Relaxed structures from a DFT study of the reaction O-H* + Ta(NMe2)5 → O-Ta(NMe2)4* + HNMe2 (first ligand exchange) on hydroxylated bixbyite In2O3(111), with 3.4 bridging OH per nm²

They can include metastable forms and reference structures, such as a clean host or a free molecule. Learned potentials proposed many of the starting structures, and made any amorphous part.

A slab (C10H42In48N5O78Ta), relaxed in r2SCAN+rVV10 with the first 49 atoms held:
184
Lattice="14.3236 0 0 -7.1618 12.4046 0 0 0 30" pbc="T T F"
H 4.276 0.312 6.001
H 11.913 3.546 6
H 5.291 8.563 6
H 0.086 6.326 6.257
H -1.729 9.163 6.256
H 1.632 9.319 6.257
O 4.125 0.157 6.938
O 12.12 3.493 6.937
O 5.232 8.755 6.94
O -0.043 6.332 7.211
O 1.694 9.202 7.21
O -1.659 9.272 7.21
O 3.449 5.996 7.622
O -3.697 6.417 7.621
O 0.241 12.394 7.621
O 8.838 3.029 7.812
O 5.363 3.233 7.812
O 7.277 6.14 7.812
O 10.528 0.131 7.859
O 2.008 3.218 7.858
O 8.942 9.053 7.859
In -1.904 5.331 8.169
In 3.492 8.091 8.17
In -1.595 11.385 8.169
In 3.666 1.933 8.328
In 7.031 1.986 8.265
In 10.812 2.209 8.328
In 9.084 5.096 8.264
In 5.364 5.319 8.264
In 7 8.26 8.328
In -0.003 8.269 8.389
In 1.7 5.216 8.525
In -3.497 8.32 8.525
In 1.79 11.269 8.525
In 0.347 2.245 8.673
In -5.394 10.978 8.673
In 5.04 11.583 8.672
O 1.87 0.644 8.817
O 12.826 1.298 8.816
O 6.782 10.46 8.818
O -0.257 4.351 9.133
O 3.517 10.007 9.134
O -3.268 10.448 9.133
O 5.279 0.783 9.196
O 11.002 4.181 9.196
O 5.197 7.437 9.195
O -1.653 7.294 9.305
O 1.667 7.327 9.305
O -0.021 10.185 9.306
O 7.327 2.231 10.335
O 5.452 4.941 10.326
O 8.727 5.189 10.339
O 3.474 2.355 10.523
O 7.451 8.21 10.527
O 10.546 1.83 10.554
O 1.942 4.888 10.685
O -3.904 8.273 10.691
O 1.957 11.65 10.712
O 0.298 2.027 10.841
O -5.555 11.14 10.84
O 5.262 11.648 10.848
In 2.053 0.872 11.166
In 5.386 1.318 11.183
In 12.551 1.347 11.16
In 10.499 4.03 11.21
In 5.569 7.077 11.21
In 6.892 10.183 11.172
In 0.005 4.148 11.304
In -3.579 10.335 11.307
In 3.577 10.335 11.321
In 7.159 4.12 11.359
In 0.266 10.478 11.447
In 8.769 1.182 11.532
In 3.815 4.233 11.463
In 1.786 6.932 11.453
In 8.907 6.978 11.464
In -2.061 7.385 11.456
O -0.291 6.256 11.772
O 1.88 9.032 11.778
O -1.603 9.534 11.775
O -1.922 3.391 11.926
O 5.195 9.046 11.957
O -3.263 12.392 11.95
O 6.849 0.066 12.073
O 10.843 5.911 12.135
O 3.766 6.427 12.121
O 5.595 3.046 12.386
O 8.879 3.26 12.387
O 7.001 6.018 12.372
O 1.641 0.984 13.304
O 12.69 0.952 13.299
O 7.219 10.478 13.294
O 0.275 3.963 13.478
O 3.315 4.088 13.466
O 9.041 7.472 13.464
O -3.883 10.194 13.471
O 3.579 10.675 13.496
O 9.052 0.731 13.645
O 1.493 6.998 13.791
O -1.856 7.622 13.792
O 0.35 10.277 13.814
In -0.333 6.045 13.958
In 2.095 9.101 13.955
In -1.789 9.678 13.954
In -1.667 3.086 14.083
In 5.373 9.438 14.133
In -3.727 12.346 14.108
In 7.11 0.081 14.187
In -7.146 12.387 14.236
In 3.5 6.076 14.326
In 10.661 6.339 14.332
In 10.956 0.191 14.442
In 7.281 6.287 14.445
In 1.883 2.942 14.474
In 8.931 2.966 14.466
In 5.188 3.201 14.454
In 8.759 9.289 14.453
O -1.984 5.076 14.791
O 3.797 8.147 14.75
O -1.853 11.606 14.795
O 7.001 2.133 14.895
O 10.88 2.335 14.894
O 8.948 5.048 14.897
O 5.462 5.253 14.898
O 3.663 1.843 15.037
O 6.931 8.289 15.017
O 5.543 11.394 15.346
O 0.05 1.951 15.392
O -5.46 11.406 15.398
O 2.171 4.809 15.688
O -4.076 8.139 15.68
H 1.615 8.951 16.212
H 1.299 10.73 16.242
H -0.094 1.938 16.346
H 5.365 11.294 16.322
H -5.423 11.519 16.355
O 2.997 12.276 16.419
H 9.622 0.667 16.526
H 2.297 4.812 16.641
H -4.145 8.039 16.633
C 1.304 9.825 16.848
H 12.323 1.119 16.895
H 6.089 9.2 17.041
H 4.328 9.025 17.08
H 0.265 9.59 17.134
H 7.8 1.763 17.373
H 11.751 2.692 17.448
C 5.192 9.352 17.657
C 12.189 1.739 17.78
H 7.106 11.189 17.786
N 2.178 9.959 17.963
H -0.472 12.062 17.955
H 2.51 7.875 18.072
N 5.049 10.745 18.076
H -1.139 1.975 18.205
H 9.314 2.202 18.212
C 8.362 1.682 18.325
H 5.299 8.676 18.522
Ta 3.206 11.687 18.541
C 6.336 11.198 18.581
N 8.57 0.3 18.703
C 2.197 8.719 18.71
N 11.374 1.058 18.752
C 0.12 12.066 18.887
H 6.263 12.204 18.992
H 7.759 2.226 19.068
H 1.195 8.47 19.097
H 0.242 11.036 19.219
H 6.718 10.535 19.372
H 6.677 0.198 19.635
H 2.883 8.774 19.552
H 10.991 2.866 19.782
C 11.323 1.834 19.976
H 12.317 1.904 20.446
H 4.902 9.9 20.369
N 3.234 11.182 20.487
H 10.637 1.39 20.694
C 4.231 10.327 21.109
H 1.563 12.303 21.09
C 2.277 11.594 21.5
H 3.752 9.503 21.657
H 4.831 10.888 21.841
H 1.729 10.727 21.897
H 2.791 12.062 22.352

A slab (C10H42In48N5O78Ta), relaxed in r2SCAN+rVV10 with the first 49 atoms held:
184
Lattice="14.3236 0 0 -7.1618 12.4046 0 0 0 30" pbc="T T F"
H 4.276 0.312 6.001
H 11.913 3.546 6
H 5.291 8.563 6
H 0.086 6.326 6.257
H -1.729 9.163 6.256
H 1.632 9.319 6.257
O 4.125 0.157 6.938
O 12.12 3.493 6.937
O 5.232 8.755 6.94
O -0.043 6.332 7.211
O 1.694 9.202 7.21
O -1.659 9.272 7.21
O 3.449 5.996 7.622
O -3.697 6.417 7.621
O 0.241 12.394 7.621
O 8.838 3.029 7.812
O 5.363 3.233 7.812
O 7.277 6.14 7.812
O 10.528 0.131 7.859
O 2.008 3.218 7.858
O 8.942 9.053 7.859
In -1.904 5.331 8.169
In 3.492 8.091 8.17
In -1.595 11.385 8.169
In 3.666 1.933 8.328
In 7.031 1.986 8.265
In 10.812 2.209 8.328
In 9.084 5.096 8.264
In 5.364 5.319 8.264
In 7 8.26 8.328
In -0.003 8.269 8.389
In 1.7 5.216 8.525
In -3.497 8.32 8.525
In 1.79 11.269 8.525
In 0.347 2.245 8.673
In -5.394 10.978 8.673
In 5.04 11.583 8.672
O 1.87 0.644 8.817
O 12.826 1.298 8.816
O 6.782 10.46 8.818
O -0.257 4.351 9.133
O 3.517 10.007 9.134
O -3.268 10.448 9.133
O 5.279 0.783 9.196
O 11.002 4.181 9.196
O 5.197 7.437 9.195
O -1.653 7.294 9.305
O 1.667 7.327 9.305
O -0.021 10.185 9.306
O 7.329 2.226 10.341
O 5.449 4.944 10.328
O 8.723 5.186 10.341
O 10.542 1.833 10.549
O 3.47 2.348 10.528
O 7.45 8.202 10.522
O 1.943 4.887 10.683
O -3.905 8.274 10.693
O 1.954 11.653 10.707
O 0.301 2.032 10.838
O -5.547 11.14 10.831
O 5.266 11.647 10.844
In 12.55 1.354 11.15
In 2.045 0.867 11.181
In 5.387 1.31 11.187
In 10.494 4.033 11.208
In 5.565 7.085 11.216
In 6.897 10.177 11.17
In 0.001 4.149 11.301
In -3.581 10.335 11.313
In 3.579 10.336 11.317
In 7.159 4.116 11.365
In 1.78 6.925 11.447
In 0.264 10.481 11.439
In 8.777 1.18 11.543
In 3.813 4.23 11.462
In 8.903 6.976 11.466
In -2.064 7.386 11.458
O -0.294 6.259 11.77
O 1.861 9.025 11.754
O -1.598 9.534 11.78
O -1.927 3.41 11.917
O 5.197 9.051 11.974
O -3.265 12.391 11.963
O 6.857 0.062 12.084
O 10.836 5.916 12.134
O 3.759 6.434 12.129
O 5.586 3.048 12.378
O 8.885 3.256 12.399
O 6.993 6.014 12.376
O 1.614 0.957 13.321
O 12.688 0.997 13.262
O 7.289 10.44 13.26
O 0.274 3.967 13.47
O 3.306 4.088 13.466
O 9.027 7.456 13.472
O -3.867 10.176 13.478
O 3.523 10.675 13.462
O 9.076 0.737 13.666
O 1.486 6.996 13.793
O -1.86 7.616 13.801
O 0.353 10.264 13.845
In 2.093 9.092 13.913
In -0.341 6.036 13.955
In -1.784 9.677 13.96
In -1.671 3.069 14.078
In -3.739 12.333 14.119
In 7.132 0.073 14.197
In 5.389 9.508 14.159
In 7.129 12.346 14.246
In 3.493 6.086 14.326
In 10.652 6.326 14.333
In 5.174 3.201 14.443
In 7.275 6.291 14.449
In 10.998 0.171 14.467
In 1.869 2.928 14.463
In 8.949 2.933 14.482
In 8.757 9.279 14.454
O -1.995 5.059 14.786
O 3.78 8.18 14.772
O -1.844 11.609 14.804
O 6.986 2.133 14.867
O 8.94 5.028 14.902
O 5.449 5.255 14.902
O 3.653 1.84 15.037
O 10.896 2.294 14.97
O 6.92 8.289 15.053
O 5.533 11.399 15.271
O 0.034 1.974 15.392
O -5.44 11.385 15.407
O 2.159 4.811 15.684
O -4.085 8.114 15.696
H 3.216 10.799 16.098
H -0.103 1.986 16.345
O 2.908 11.691 16.307
H 1.442 8.785 16.446
H 0.764 10.441 16.418
H -5.397 11.501 16.362
H 2.281 4.807 16.637
H -4.231 7.964 16.635
H 12.415 0.633 16.96
H 3.971 8.897 17.037
H 7.431 1.98 17.102
C 0.948 9.576 17.052
H 5.081 11.002 17.077
H 11.917 2.314 17.179
H 5.711 8.766 17.29
H -0.027 9.155 17.344
H 6.242 0.01 17.438
C 12.171 1.387 17.711
H 9.092 2.181 17.693
C 4.776 9.13 17.734
C 8.103 1.805 17.952
N 4.844 10.583 17.994
N 1.747 9.917 18.207
N 8.154 0.381 18.273
H 13.078 1.584 18.313
H 6.929 10.481 18.358
Ta 2.683 11.74 18.423
C -0.369 12.282 18.381
H 2.271 7.89 18.506
N 11.077 0.958 18.552
H -0.375 11.224 18.637
H 4.595 8.604 18.671
H 7.72 2.386 18.804
C 6.013 10.834 18.849
C 1.86 8.748 19.058
H 6.107 11.896 19.061
H 6.24 0.427 19.156
H 10.657 2.932 19.175
H 0.873 8.439 19.433
C 10.868 1.943 19.602
H 5.904 10.294 19.789
H 2.508 8.951 19.909
H 10.031 1.662 20.242
H 11.766 2.049 20.229
N 2.775 11.441 20.416
H 0.736 10.922 20.53
H 4.752 12.029 20.786
C 1.585 11.119 21.182
C 3.901 11.602 21.308
H 1.739 10.233 21.815
H 4.21 10.645 21.757
H 1.317 11.952 21.849
H 3.642 12.273 22.141

A slab (C10H42In48N5O78Ta), relaxed in r2SCAN+rVV10 with the first 49 atoms held:
184
Lattice="14.3236 0 0 -7.1618 12.4046 0 0 0 30" pbc="T T F"
H 4.276 0.312 6.001
H 11.913 3.546 6
H 5.291 8.563 6
H 0.086 6.326 6.257
H -1.729 9.163 6.256
H 1.632 9.319 6.257
O 4.125 0.157 6.938
O 12.12 3.493 6.937
O 5.232 8.755 6.94
O -0.043 6.332 7.211
O 1.694 9.202 7.21
O -1.659 9.272 7.21
O 3.449 5.996 7.622
O -3.697 6.417 7.621
O 0.241 12.394 7.621
O 8.838 3.029 7.812
O 5.363 3.233 7.812
O 7.277 6.14 7.812
O 10.528 0.131 7.859
O 2.008 3.218 7.858
O 8.942 9.053 7.859
In -1.904 5.331 8.169
In 3.492 8.091 8.17
In -1.595 11.385 8.169
In 3.666 1.933 8.328
In 7.031 1.986 8.265
In 10.812 2.209 8.328
In 9.084 5.096 8.264
In 5.364 5.319 8.264
In 7 8.26 8.328
In -0.003 8.269 8.389
In 1.7 5.216 8.525
In -3.497 8.32 8.525
In 1.79 11.269 8.525
In 0.347 2.245 8.673
In -5.394 10.978 8.673
In 5.04 11.583 8.672
O 1.87 0.644 8.817
O 12.826 1.298 8.816
O 6.782 10.46 8.818
O -0.257 4.351 9.133
O 3.517 10.007 9.134
O -3.268 10.448 9.133
O 5.279 0.783 9.196
O 11.002 4.181 9.196
O 5.197 7.437 9.195
O -1.653 7.294 9.305
O 1.667 7.327 9.305
O -0.021 10.185 9.306
O 7.332 2.217 10.343
O 5.46 4.944 10.325
O 8.719 5.177 10.339
O 3.482 2.355 10.514
O 7.45 8.205 10.53
O 10.538 1.827 10.561
O 1.947 4.89 10.683
O -3.908 8.263 10.685
O 1.954 11.65 10.721
O 0.302 2.034 10.835
O -5.565 11.14 10.837
O 5.255 11.65 10.847
In 2.063 0.874 11.138
In 12.555 1.362 11.123
In 5.411 1.29 11.199
In 10.493 4.024 11.21
In 5.574 7.065 11.205
In 6.887 10.182 11.16
In 0.009 4.153 11.303
In -3.585 10.323 11.303
In 3.572 10.33 11.311
In 7.163 4.107 11.372
In 1.789 6.934 11.45
In 3.821 4.228 11.453
In 8.904 6.968 11.464
In -2.064 7.381 11.454
In 0.257 10.494 11.471
In 8.755 1.176 11.564
O -0.285 6.258 11.769
O 1.882 9.039 11.79
O -1.6 9.533 11.781
O -1.922 3.397 11.932
O 5.189 9.039 11.945
O -3.27 12.382 11.916
O 10.829 5.906 12.13
O 3.767 6.44 12.121
O 6.872 0.067 12.159
O 5.584 3.045 12.37
O 8.892 3.254 12.413
O 6.998 6.008 12.379
O 1.656 1.007 13.277
O 12.728 0.968 13.251
O 7.194 10.478 13.292
O -3.922 10.171 13.44
O 0.284 3.971 13.479
O 3.322 4.108 13.456
O 9.014 7.456 13.47
O 3.619 10.683 13.511
O 9.079 0.742 13.67
O 1.495 6.988 13.793
O -1.885 7.599 13.757
O 0.36 10.228 13.873
In -0.341 6.054 13.955
In 2.088 9.082 13.96
In -1.814 9.659 13.968
In -1.649 3.094 14.089
In 5.378 9.41 14.104
In -3.728 12.355 14.068
In -7.107 12.403 14.187
In 11.002 0.236 14.303
In 3.501 6.082 14.324
In 10.655 6.333 14.326
In 7.154 0.019 14.353
In 5.201 3.219 14.44
In 8.752 9.284 14.449
In 1.899 2.962 14.466
In 8.957 2.952 14.505
In 7.288 6.284 14.453
O -1.912 11.593 14.708
O -1.986 5.069 14.792
O 3.785 8.164 14.768
O 7.008 2.211 14.896
O 8.967 5.043 14.911
O 5.458 5.277 14.898
O 3.662 1.862 15.015
O 10.934 2.275 14.976
O 6.918 8.301 15.04
O 5.571 11.492 15.345
O 0.041 1.956 15.381
O -5.465 11.416 15.383
O 2.175 4.813 15.696
O -4.087 8.14 15.672
H -1.059 8.831 16.072
H 2.024 10.671 16.133
H -0.097 1.964 16.335
H 5.583 11.451 16.307
H -5.361 11.558 16.331
H 3.225 11.96 16.33
O 0.41 12.395 16.465
H 7.475 0.95 16.55
H 2.345 4.789 16.642
H -4.155 8.045 16.626
H 1.153 8.355 16.552
H 3.662 10.269 16.728
C 2.838 10.996 16.786
H -1.928 10.167 16.907
H 5.383 1.035 17.019
C -1.26 9.32 17.056
H -3.147 12.341 17.074
H 8.558 2.67 17.526
H -1.786 8.537 17.626
C 0.902 8.613 17.606
C 4.745 0.479 17.702
H 9.676 1.304 17.741
N -0.027 9.716 17.673
H 0.472 7.694 18.032
H 1.83 8.843 18.126
N 2.379 11.227 18.1
H 4.169 1.2 18.305
C 8.977 1.954 18.265
Ta 0.359 11.61 18.48
N -1.668 11.983 18.538
H -3.317 10.696 18.834
H 4.104 12.265 18.765
N 7.937 1.191 18.911
H 6.544 2.785 18.912
H 9.541 2.569 18.981
H 4.136 10.511 19.032
C 3.474 11.392 19.023
C -2.57 11.27 19.412
C 7.029 2.08 19.608
H -0.03 9 20.041
H 3.101 11.55 20.034
H 6.249 1.514 20.115
H -2.034 10.571 20.053
H -3.137 11.962 20.054
H 7.561 2.689 20.354
N 0.507 11.003 20.397
C 0.319 9.636 20.852
H 8.268 0.436 21.218
H 1.256 9.217 21.248
C 0.853 11.833 21.537
H -0.418 9.593 21.667
H 1.713 11.413 22.08
H 0.021 11.885 22.256

A slab (C10H42In48N5O78Ta), relaxed in r2SCAN+rVV10 with the first 49 atoms held:
184
Lattice="14.3236 0 0 -7.1618 12.4046 0 0 0 30" pbc="T T F"
H 4.276 0.312 6.001
H 11.913 3.546 6
H 5.291 8.563 6
H 0.086 6.326 6.257
H -1.729 9.163 6.256
H 1.632 9.319 6.257
O 4.125 0.157 6.938
O 12.12 3.493 6.937
O 5.232 8.755 6.94
O -0.043 6.332 7.211
O 1.694 9.202 7.21
O -1.659 9.272 7.21
O 3.449 5.996 7.622
O -3.696 6.416 7.621
O 0.241 12.394 7.621
O 8.838 3.029 7.812
O 5.363 3.233 7.812
O 7.277 6.14 7.812
O 10.528 0.13 7.859
O 2.008 3.218 7.858
O 8.942 9.052 7.859
In -1.904 5.331 8.169
In 3.492 8.091 8.17
In -1.595 11.385 8.169
In 3.666 1.933 8.328
In 7.031 1.986 8.265
In 10.812 2.209 8.328
In 9.084 5.096 8.264
In 5.364 5.319 8.264
In 7 8.26 8.328
In -0.003 8.269 8.389
In 1.7 5.216 8.525
In -3.497 8.32 8.525
In 1.79 11.269 8.525
In 0.347 2.245 8.673
In -5.394 10.978 8.673
In 5.04 11.583 8.672
O 1.87 0.644 8.817
O 12.826 1.298 8.816
O 6.782 10.46 8.818
O -0.257 4.351 9.133
O 3.517 10.007 9.134
O -3.268 10.448 9.133
O 5.279 0.783 9.196
O 11.002 4.181 9.196
O 5.198 7.437 9.195
O -1.653 7.294 9.305
O 1.667 7.327 9.305
O -0.021 10.185 9.306
O 7.311 2.247 10.327
O 5.445 4.946 10.328
O 8.718 5.215 10.326
O 10.553 1.844 10.524
O 3.478 2.341 10.527
O 7.449 8.219 10.525
O 1.941 4.883 10.691
O -3.906 8.28 10.69
O 1.956 11.644 10.686
O 0.292 2.023 10.848
O -5.559 11.139 10.849
O 5.262 11.648 10.847
In 2.054 0.871 11.175
In 5.414 1.281 11.207
In 12.538 1.346 11.168
In 10.503 4.052 11.205
In 5.562 7.073 11.206
In 6.886 10.187 11.171
In 0 4.14 11.314
In -3.581 10.333 11.314
In 3.572 10.332 11.308
In 7.158 4.136 11.362
In 8.76 1.2 11.452
In 3.816 4.216 11.462
In 1.784 6.927 11.456
In 8.903 6.989 11.461
In -2.058 7.393 11.456
In 0.265 10.485 11.454
O -0.293 6.253 11.779
O 1.885 9.023 11.773
O -1.607 9.53 11.777
O -1.933 3.389 11.946
O 5.195 9.037 11.948
O -3.265 12.383 11.952
O 6.875 0.045 12.131
O 10.844 5.931 12.134
O 3.762 6.426 12.135
O 5.599 3.041 12.375
O 8.884 3.339 12.371
O 6.993 6.033 12.373
O 12.654 0.949 13.312
O 1.649 0.972 13.319
O 7.18 10.489 13.317
O 9.136 0.862 13.449
O 0.266 3.948 13.493
O 3.325 4.07 13.465
O 9.027 7.485 13.462
O -3.881 10.2 13.495
O 3.596 10.658 13.467
O 1.49 6.982 13.815
O -1.866 7.623 13.813
O 0.363 10.199 13.807
In -0.347 6.034 13.959
In 2.108 9.093 13.956
In -1.769 9.689 13.958
In -1.693 3.057 14.108
In 5.355 9.428 14.111
In -3.673 12.342 14.116
In 7.153 12.403 14.234
In 7.341 0.001 14.317
In 3.499 6.054 14.325
In 10.652 6.346 14.328
In 10.839 0.174 14.447
In 8.961 2.952 14.439
In 5.233 3.163 14.447
In 7.283 6.283 14.444
In 1.893 2.927 14.464
In 8.748 9.297 14.461
O -2.004 5.056 14.786
O 3.784 8.145 14.787
O -1.779 11.614 14.784
O 7.052 2.117 14.894
O 8.958 5.048 14.899
O 5.468 5.233 14.897
O 3.679 1.837 15.047
O 10.888 2.278 15.035
O 6.909 8.293 15.025
O 0.042 1.941 15.409
O -5.502 11.402 15.411
O 5.429 11.461 15.39
O 1.949 11.887 15.647
O 2.184 4.782 15.703
O -4.122 8.125 15.707
H -0.084 1.932 16.364
H 5.344 11.33 16.355
H -5.447 11.509 16.367
H 2.393 4.738 16.641
H -4.275 7.968 16.643
H 1.907 12.037 16.608
H 2.154 8.559 16.99
H 6.111 9.379 17.013
H 1.319 10.125 16.974
H 12.58 0.769 17.247
H 7.92 1.482 17.215
H 4.383 9.094 17.205
H 11.748 2.31 17.433
C 1.617 9.295 17.612
H 9.595 1.821 17.662
C 5.281 9.411 17.732
H 7.108 11.35 17.824
H -0.28 11.878 17.788
C 8.652 1.425 18.032
C 12.28 1.518 17.979
H 0.711 8.796 17.986
N 5.13 10.747 18.319
H -1.134 1.972 18.413
N 8.801 0.048 18.513
H 5.519 8.663 18.501
N 2.452 9.74 18.712
C 6.457 11.211 18.704
C 0.297 11.915 18.724
H 8.283 2.078 18.835
H 3.264 7.792 18.919
N 11.461 0.924 19.012
H 0.333 10.914 19.147
Ta 3.37 11.515 19.111
H 6.412 12.153 19.245
H 6.956 10.467 19.34
H 6.902 0.16 19.413
H 10.65 2.822 19.506
C 2.798 8.579 19.525
C 11.11 1.949 19.987
H 1.893 8.148 19.977
H 3.49 8.845 20.324
H 12.011 2.304 20.509
H 10.41 1.563 20.729
N 3.377 11.346 21.074
H 1.35 10.817 21.213
H 5.404 11.849 21.286
C 2.206 11.011 21.859
C 4.546 11.573 21.899
H 2.386 10.115 22.468
H 4.806 10.671 22.469
H 1.943 11.83 22.542
H 4.367 12.382 22.62

A slab (C8H35In48N4O78Ta), relaxed in r2SCAN+rVV10 with the first 49 atoms held:
174
Lattice="14.3236 0 0 -7.1618 12.4046 0 0 0 30" pbc="T T F"
H 4.276 0.312 6.001
H 11.913 3.546 6
H 5.291 8.563 6
H 0.086 6.326 6.257
H -1.729 9.163 6.256
H 1.632 9.319 6.257
O 4.125 0.157 6.938
O 12.12 3.493 6.937
O 5.232 8.755 6.94
O -0.043 6.332 7.211
O 1.694 9.202 7.21
O -1.659 9.272 7.21
O 3.449 5.996 7.622
O -3.697 6.417 7.621
O 0.241 12.394 7.621
O 8.838 3.029 7.812
O 5.363 3.233 7.812
O 7.277 6.14 7.812
O 10.528 0.131 7.859
O 2.008 3.218 7.858
O 8.942 9.053 7.859
In -1.904 5.331 8.169
In 3.492 8.091 8.17
In -1.595 11.385 8.169
In 3.666 1.933 8.328
In 7.031 1.986 8.265
In 10.812 2.209 8.328
In 9.084 5.096 8.264
In 5.364 5.319 8.264
In 7 8.26 8.328
In -0.003 8.269 8.389
In 1.7 5.216 8.525
In -3.497 8.32 8.525
In 1.79 11.269 8.525
In 0.347 2.245 8.673
In -5.394 10.978 8.673
In 5.04 11.583 8.672
O 1.87 0.644 8.817
O 12.826 1.298 8.816
O 6.782 10.46 8.818
O -0.257 4.351 9.133
O 3.517 10.007 9.134
O -3.268 10.448 9.133
O 5.279 0.783 9.196
O 11.002 4.181 9.196
O 5.197 7.437 9.195
O -1.653 7.294 9.305
O 1.667 7.327 9.305
O -0.021 10.185 9.306
O 8.715 5.199 10.322
O 7.265 2.265 10.351
O 5.403 4.927 10.353
O 10.535 1.848 10.526
O 7.459 8.229 10.498
O 3.481 2.358 10.559
O 1.946 4.86 10.731
O -3.9 8.277 10.669
O 1.95 11.644 10.689
O -5.556 11.15 10.842
O 5.244 11.643 10.828
O 0.287 2.023 10.851
In 6.873 10.185 11.138
In 2.057 0.875 11.168
In 5.39 1.304 11.232
In 12.524 1.339 11.176
In 10.484 4.053 11.205
In 5.588 7.065 11.182
In -0.017 4.138 11.313
In -3.57 10.332 11.295
In 3.569 10.329 11.306
In 7.124 4.145 11.393
In 1.775 6.922 11.432
In 8.917 6.998 11.443
In -2.059 7.393 11.442
In 8.74 1.206 11.459
In 0.27 10.493 11.452
In 3.798 4.19 11.594
O -1.582 9.514 11.736
O -0.273 6.269 11.775
O 1.891 8.997 11.789
O 5.166 9.006 11.931
O -1.943 3.392 11.952
O -3.281 12.383 11.97
O 6.861 0.06 12.121
O 10.843 5.938 12.127
O 3.759 6.394 12.093
O 7.057 6.076 12.314
O 8.86 3.337 12.374
O 5.509 3.071 12.486
O 7.129 10.503 13.225
O 12.642 0.922 13.288
O 1.705 1.085 13.32
O 9.049 7.557 13.449
O -3.821 10.113 13.422
O 9.109 0.856 13.459
O 0.252 4.004 13.498
O 3.591 10.685 13.452
O 3.281 4.11 13.779
O -1.84 7.614 13.784
O 0.374 10.211 13.775
In -0.358 6.056 13.943
O 1.541 6.942 13.929
In -1.746 9.667 13.917
In 2.111 9.127 13.967
In -1.739 3.055 14.124
In 5.387 9.48 14.087
In -3.739 12.226 14.128
In 3.663 6.225 14.202
In -7.139 12.378 14.218
In 7.312 0.026 14.312
In -3.659 6.378 14.328
In 10.83 0.186 14.442
In 8.948 2.981 14.448
In 7.385 6.411 14.383
In 1.737 2.871 14.471
In 8.768 9.392 14.486
In 5.25 3.279 14.642
O 5.57 5.42 14.627
O -1.781 11.575 14.723
O -2.011 5.068 14.779
O 3.808 8.234 14.794
O 7.054 2.153 14.916
O 8.978 5.085 14.874
O 10.849 2.271 15.033
O 6.934 8.378 15.041
O -5.487 11.427 15.219
O -0.214 1.904 15.321
O 3.882 1.561 15.355
O 5.429 11.438 15.376
O -4.075 8.138 15.687
O 1.916 11.866 15.665
H 0.007 2.107 16.24
H 5.517 11.324 16.328
O 1.956 3.016 16.534
H 2.94 5.125 16.489
H -4.158 8.005 16.636
H 1.86 12.006 16.615
H -5.125 12.214 16.572
H -1.636 12.332 16.648
H 4.498 6.02 16.716
N 4.635 3.909 16.868
H 6.445 4.983 16.992
C 3.892 5.164 17.031
H 6.967 0.694 17.329
Ta 3.483 2.144 17.278
H 6.587 3.248 17.33
H -3.294 11.116 17.351
N 2.322 0.129 17.533
C 5.958 4.125 17.47
C 5.967 0.296 17.572
H 0.557 1.193 17.999
C -4.099 11.364 18.041
H -6.762 11.818 18.045
H 3.631 5.324 18.087
H -4.768 10.499 18.116
N 5.155 1.33 18.189
C 1.055 0.264 18.27
H -1.049 11.848 18.255
H 1.475 4.186 18.382
H 5.877 4.342 18.542
H -3.67 11.579 19.02
N 2.734 2.661 19.107
H 6.871 2.021 19.202
H 1.241 0.282 19.342
C 1.696 3.663 19.308
C 5.825 1.748 19.405
H 0.767 3.197 19.672
H 5.338 2.606 19.862
H 5.855 0.931 20.143
H 2.005 4.39 20.072
H 3.585 1.114 20.265
C 2.953 1.991 20.378
H 1.994 1.672 20.812
H 3.416 2.661 21.116
